Calculated properties

Formula & Symmetry & Method & Mean imaginary dielectric constant ε₂ due to interband transitions at wavelengths of 800 to 2500 nm \\
\hline
ZrTaC2 & P4/mmm & r2SCAN & 8.4 \\